{"formula": "YAl", "sg": "Pm-3m", "case": "(110) surface, 12.6 Å film", "xc": "DFT-HSE06", "remark": "doubtful: it includes the strain energy of another functional's geometry", "surface energy [J/m2]": 1.17}
{"formula": "MgHfNiZn", "sg": "F-43m", "xc": "HISS+SOC", "density of states within about 0.2 eV of the Fermi level [states/eV per atom]": 0.404, "mean Fermi velocity [10⁵ m/s]": 5.462}